Computed values

## Ba2NiCuSb2 (P-6m2)
r²SCAN+rVV10 results
average Bader volume per Ba atom: 28.0 Å³
average Bader volume per Ni atom: 21.0 Å³
average Bader volume per Cu atom: 20.3 Å³
average Bader volume per Sb atom: 35.9 Å³